Yb2Co(SO4)2(TeO3)2 (No. 2) was studied in hybrid DFT (HSE06), where its maximum absolute local magnetic moment on Co (atomic-sphere integration) equals 2.62 Bohr magnetons and its maximum absolute local magnetic moment on Yb (atomic-sphere integration) equals 0.99 Bohr magnetons. Within DFT (r2SCAN), the Sc-Fe-Ir compound Sc4FeIr3 (No. 139) is found to have a Vzz(Sc) of 1.17 ×10²¹ V/m², an asymmetry parameter of the electric field gradient at Sc of 0.20, a size of the Sc NMR quadrupolar coupling CQ of 6.21 MHz, a maximum scandium nuclear quadrupole resonance (NQR) frequency of 1.33 MHz, a Vzz(Fe) of -9.16 ×10²¹ V/m² and an asymmetry parameter of the electric field gradient at Fe of 0.00. Ba5GeBr5 (No. 12) was studied in r²SCAN+rVV10, where its imaginary part of the interband dielectric function at 3 eV equals 2.3 and its imaginary part of the interband dielectric function at 5 eV equals 2.4. Ca2Ag3Zn4In (P-4m2) was studied in DFT (r2SCAN), where its G equals 8.4 GPa, its Young's modulus equals 24.2 GPa, its ν equals 0.44, its density equals 6.26 g cm⁻³, its bulk modulus equals 61.6 GPa and its universal anisotropy index A^U equals 15.